{"compound": "VCl2", "space_group": "Pmma", "method": "r2SCAN+rVV10", "formation energy [eV per atom]": -1.7, "experiment": "VCl2 (P-3m1): formation enthalpy -452 kJ/mol (298 K)"}
{"compound": "AgIrSc2", "space_group": "Fm-3m", "method": "PBE", "formation energy [eV per atom]": -0.7}
{"compound": "Be3H4F2", "space_group": "C2", "method": "HSE06", "computed energy band gap [eV]": 6.4}
{"compound": "LuBaCsCl6", "space_group": "P312", "method": "PBE", "formation energy [eV per atom]": -2.4}
{"compound": "KFe2O3", "space_group": "Cm", "method": "r2SCAN+U", "highest magnetic moment on any atom [μ_B]": 3.98, "saturation magnetisation μ_0M_s [T]": 0.00}
{"compound": "Th3ON2Te3", "space_group": "P-4m2", "method": "r2SCAN+rVV10", "V/N [Å³ per atom]": 24}
{"compound": "Rb2Tl2Se5", "space_group": "C2/c", "method": "r2SCAN+rVV10", "formation energy [eV per atom]": -0.7}
{"compound": "Os2YSi2", "space_group": "I4/mmm", "method": "PBE", "formation energy [eV per atom]": -0.7}